According to Boltzmann equation in r²SCAN+U, CaLaMnNbO6 (space group Pc) (remark: without scattering by spins) has a lattice thermal conductivity anisotropy κ_max/κ_min at 300 K (r2SCAN+U, BTE) of 1.19, a minimum over directions of the lattice thermal conductivity κl at 300 K from Boltzmann transport using r2SCAN with a Hubbard U correction of 2.10 W/m·K and an isotropically averaged lattice contribution to the thermal conductivity at 300 K (DFT+U, r2SCAN functional) of 2.32 W/m·K. According to Boltzmann equation in r²SCAN+U, BaCoTeO6 (space group P312) (remark: without scattering by spins) has a lattice thermal conductivity anisotropy κ_max/κ_min at 300 K (r2SCAN+U, BTE) of 1.76, a minimum over directions of the lattice thermal conductivity κl at 300 K from Boltzmann transport using r2SCAN with a Hubbard U correction of 4.25 W/m·K and an isotropically averaged lattice contribution to the thermal conductivity at 300 K (DFT+U, r2SCAN functional) of 6.05 W/m·K. According to Boltzmann equation in r²SCAN+U, zirconium molybdenum oxide (Zr2MoO6) (space group P-1) (remark: without scattering by spins) has a lattice thermal conductivity anisotropy κ_max/κ_min at 300 K (r2SCAN+U, BTE) of 1.76, a minimum over directions of the lattice thermal conductivity κl at 300 K from Boltzmann transport using r2SCAN with a Hubbard U correction of 13.13 W/m·K and an isotropically averaged lattice contribution to the thermal conductivity at 300 K (DFT+U, r2SCAN functional) of 17.7 W/m·K. At the Boltzmann equation in r²SCAN+U level, neodymium cobalt platinum oxide (Nd2CoPtO6) (space group P21/c) (remark: without scattering by spins) shows a lattice thermal conductivity anisotropy κ_max/κ_min at 300 K (r2SCAN+U, BTE) of 1.23, a minimum over directions of the lattice thermal conductivity κl at 300 K from Boltzmann transport using r2SCAN with a Hubbard U correction of 5.09 W/m·K, an orientation-averaged phonon thermal conductivity at T = 300 K from r²SCAN+U Boltzmann transport calculations of 5.53 W/m·K and an average lattice thermal conductivity at 300 K for a grain size of 50 nm (r2SCAN+U) of 3.0 W/m·K. According to Boltzmann equation in r²SCAN+U, MgCoTi(PO4)3 (space group R3c) (remark: without scattering by spins) has a lattice thermal conductivity anisotropy κ_max/κ_min at 300 K (r2SCAN+U, BTE) of 1.18, a minimum over directions of the lattice thermal conductivity κl at 300 K from Boltzmann transport using r2SCAN with a Hubbard U correction of 2.69 W/m·K and an isotropically averaged lattice contribution to the thermal conductivity at 300 K (DFT+U, r2SCAN functional) of 3.01 W/m·K. According to Boltzmann equation in r²SCAN+U, orthorhombic nickel(II) arsenate (remark: without scattering by spins) has a lattice thermal conductivity anisotropy κ_max/κ_min at 300 K (r2SCAN+U, BTE) of 1.28, a minimum over directions of the lattice thermal conductivity κl at 300 K from Boltzmann transport using r2SCAN with a Hubbard U correction of 13.02 W/m·K and an orientation-averaged phonon thermal conductivity at T = 300 K from r²SCAN+U Boltzmann transport calculations of 14.84 W/m·K. At the Boltzmann equation in r²SCAN+U level, copper titanium oxide (Cu2Ti3O8) (space group C2/m) (remark: without scattering by spins) shows a lattice thermal conductivity anisotropy κ_max/κ_min at 300 K (r2SCAN+U, BTE) of 1.46, a minimum over directions of the lattice thermal conductivity κl at 300 K from Boltzmann transport using r2SCAN with a Hubbard U correction of 2.98 W/m·K and an isotropically averaged lattice contribution to the thermal conductivity at 300 K (DFT+U, r2SCAN functional) of 3.77 W/m·K. At the Boltzmann equation in r²SCAN+U level, double perovskite strontium copper tellurate (remark: without scattering by spins) shows a lattice thermal conductivity anisotropy κ_max/κ_min at 300 K (r2SCAN+U, BTE) of 1.27, a minimum over directions of the lattice thermal conductivity κl at 300 K from Boltzmann transport using r2SCAN with a Hubbard U correction of 2.45 W/m·K, an orientation-averaged phonon thermal conductivity at T = 300 K from r²SCAN+U Boltzmann transport calculations of 2.89 W/m·K and an average lattice thermal conductivity at 300 K for a grain size of 20 nm (r2SCAN+U) of 1.8 W/m·K. At the Boltzmann equation in r²SCAN+U level, barium holmium nickel oxide (BaHo2NiO5) (space group Immm) (remark: without scattering by spins) shows a lattice thermal conductivity anisotropy κ_max/κ_min at 300 K (r2SCAN+U, BTE) of 1.45, a minimum over directions of the lattice thermal conductivity κl at 300 K from Boltzmann transport using r2SCAN with a Hubbard U correction of 2.78 W/m·K and an isotropically averaged lattice contribution to the thermal conductivity at 300 K (DFT+U, r2SCAN functional) of 3.46 W/m·K. According to Boltzmann equation in r²SCAN+U, barium copper oxide (BaCu2O3) (space group Cmmm) (remark: without scattering by spins) has a lattice thermal conductivity anisotropy κ_max/κ_min at 300 K (r2SCAN+U, BTE) of 2.46, a minimum over directions of the lattice thermal conductivity κl at 300 K from Boltzmann transport using r2SCAN with a Hubbard U correction of 3.72 W/m·K and an isotropically averaged lattice contribution to the thermal conductivity at 300 K (DFT+U, r2SCAN functional) of 6.75 W/m·K. According to Boltzmann equation in r²SCAN+U, sodium nickel oxide (Na2Ni3O5) (space group P-1) (remark: without scattering by spins) has a lattice thermal conductivity anisotropy κ_max/κ_min at 300 K (r2SCAN+U, BTE) of 1.63, a minimum over directions of the lattice thermal conductivity κl at 300 K from Boltzmann transport using r2SCAN with a Hubbard U correction of 7.20 W/m·K and an orientation-averaged phonon thermal conductivity at T = 300 K from r²SCAN+U Boltzmann transport calculations of 9.40 W/m·K. According to Boltzmann equation in r²SCAN+U, iron(II) pyrophosphate (Fe2P2O7) (space group P21/c) (remark: without scattering by spins) has a lattice thermal conductivity anisotropy κ_max/κ_min at 300 K (r2SCAN+U, BTE) of 1.55, a minimum over directions of the lattice thermal conductivity κl at 300 K from Boltzmann transport using r2SCAN with a Hubbard U correction of 1.37 W/m·K and an isotropically averaged lattice contribution to the thermal conductivity at 300 K (DFT+U, r2SCAN functional) of 1.70 W/m·K. At the Boltzmann equation in r²SCAN+U level, MgCrTi(PO4)3 (space group R3c) (remark: without scattering by spins) shows a lattice thermal conductivity anisotropy κ_max/κ_min at 300 K (r2SCAN+U, BTE) of 1.10, a minimum over directions of the lattice thermal conductivity κl at 300 K from Boltzmann transport using r2SCAN with a Hubbard U correction of 3.89 W/m·K and an isotropically averaged lattice contribution to the thermal conductivity at 300 K (DFT+U, r2SCAN functional) of 4.14 W/m·K. According to Boltzmann equation in r²SCAN+U, V2SiO4 (space group Fd-3m) (remark: without scattering by spins) has a lattice thermal conductivity anisotropy κ_max/κ_min at 300 K (r2SCAN+U, BTE) of 1.00, a minimum over directions of the lattice thermal conductivity κl at 300 K from Boltzmann transport using r2SCAN with a Hubbard U correction of 39.59 W/m·K and an isotropically averaged lattice contribution to the thermal conductivity at 300 K (DFT+U, r2SCAN functional) of 39.6 W/m·K. According to Boltzmann equation in r²SCAN+U, calcium magnesium iron oxide (CaMg30FeO32) (space group P4/mmm) (remark: without scattering by spins) has a lattice thermal conductivity anisotropy κ_max/κ_min at 300 K (r2SCAN+U, BTE) of 1.07, a minimum over directions of the lattice thermal conductivity κl at 300 K from Boltzmann transport using r2SCAN with a Hubbard U correction of 25.84 W/m·K and an isotropically averaged lattice contribution to the thermal conductivity at 300 K (DFT+U, r2SCAN functional) of 26.41 W/m·K. At the Boltzmann equation in r²SCAN+U level, ordered Ba0.5Sr0.5CuO2 (space group P4/mmm) (remark: without scattering by spins) shows a lattice thermal conductivity anisotropy κ_max/κ_min at 300 K (r2SCAN+U, BTE) of 2.30, a minimum over directions of the lattice thermal conductivity κl at 300 K from Boltzmann transport using r2SCAN with a Hubbard U correction of 3.66 W/m·K, an orientation-averaged phonon thermal conductivity at T = 300 K from r²SCAN+U Boltzmann transport calculations of 6.83 W/m·K and an average lattice thermal conductivity at 300 K for a grain size of 50 nm (r2SCAN+U) of 4.2 W/m·K. According to Boltzmann equation in r²SCAN+U, popovite (Cu5O2(AsO4)2) (remark: without scattering by spins) has a lattice thermal conductivity anisotropy κ_max/κ_min at 300 K (r2SCAN+U, BTE) of 2.70, a minimum over directions of the lattice thermal conductivity κl at 300 K from Boltzmann transport using r2SCAN with a Hubbard U correction of 1.53 W/m·K and an isotropically averaged lattice contribution to the thermal conductivity at 300 K (DFT+U, r2SCAN functional) of 2.80 W/m·K. According to Boltzmann equation in r²SCAN+U, CoTi2O2(PO4)2 (space group P21/c) (remark: without scattering by spins) has a lattice thermal conductivity anisotropy κ_max/κ_min at 300 K (r2SCAN+U, BTE) of 1.32, a minimum over directions of the lattice thermal conductivity κl at 300 K from Boltzmann transport using r2SCAN with a Hubbard U correction of 4.22 W/m·K, an orientation-averaged phonon thermal conductivity at T = 300 K from r²SCAN+U Boltzmann transport calculations of 4.77 W/m·K and an average lattice thermal conductivity at 300 K for a grain size of 50 nm (r2SCAN+U) of 3.2 W/m·K. According to Boltzmann equation in r²SCAN+U, SrZnFe(PO4)2 (space group P-1) (remark: without scattering by spins) has a lattice thermal conductivity anisotropy κ_max/κ_min at 300 K (r2SCAN+U, BTE) of 1.28, a smallest eigenvalue of the κ_lat tensor (r2SCAN+U, T = 300 K) of 2.01 W/m·K and an orientation-averaged phonon thermal conductivity at T = 300 K from r²SCAN+U Boltzmann transport calculations of 2.32 W/m·K. At the Boltzmann equation in r²SCAN+U level, GdMoO4Cl (space group C2/m) (remark: without scattering by spins) shows a lattice thermal conductivity anisotropy κ_max/κ_min at 300 K (r2SCAN+U, BTE) of 1.31, a minimum over directions of the lattice thermal conductivity κl at 300 K from Boltzmann transport using r2SCAN with a Hubbard U correction of 1.72 W/m·K and an isotropically averaged lattice contribution to the thermal conductivity at 300 K (DFT+U, r2SCAN functional) of 1.92 W/m·K. According to Boltzmann equation in r²SCAN+U, aluminum vanadium oxide (Al2V2O7) (space group C2/c) (remark: without scattering by spins) has a lattice thermal conductivity anisotropy κ_max/κ_min at 300 K (r2SCAN+U, BTE) of 1.15, a minimum over directions of the lattice thermal conductivity κl at 300 K from Boltzmann transport using r2SCAN with a Hubbard U correction of 4.37 W/m·K and an isotropically averaged lattice contribution to the thermal conductivity at 300 K (DFT+U, r2SCAN functional) of 4.79 W/m·K. According to Boltzmann equation in r²SCAN+U, SrCaNi(PO4)2 (space group P-1) (remark: without scattering by spins) has a lattice thermal conductivity anisotropy κ_max/κ_min at 300 K (r2SCAN+U, BTE) of 1.35, a minimum over directions of the lattice thermal conductivity κl at 300 K from Boltzmann transport using r2SCAN with a Hubbard U correction of 1.66 W/m·K and an isotropically averaged lattice contribution to the thermal conductivity at 300 K (DFT+U, r2SCAN functional) of 1.89 W/m·K. According to Boltzmann equation in r²SCAN+U, barium nickel tungstate (Ba2NiWO6) (space group Fm-3m) (remark: without scattering by spins) has a lattice thermal conductivity anisotropy κ_max/κ_min at 300 K (r2SCAN+U, BTE) of 1.00, a minimum over directions of the lattice thermal conductivity κl at 300 K from Boltzmann transport using r2SCAN with a Hubbard U correction of 6.21 W/m·K, an orientation-averaged phonon thermal conductivity at T = 300 K from r²SCAN+U Boltzmann transport calculations of 6.21 W/m·K and an average lattice thermal conductivity at 300 K for a grain size of 20 nm (r2SCAN+U) of 2.95 W/m·K. At the Boltzmann equation in r²SCAN+U level, Fe(SeO3)F (space group P21/c) (remark: without scattering by spins) shows a lattice thermal conductivity anisotropy κ_max/κ_min at 300 K (r2SCAN+U, BTE) of 1.48, a minimum over directions of the lattice thermal conductivity κl at 300 K from Boltzmann transport using r2SCAN with a Hubbard U correction of 3.90 W/m·K and an isotropically averaged lattice contribution to the thermal conductivity at 300 K (DFT+U, r2SCAN functional) of 4.64 W/m·K.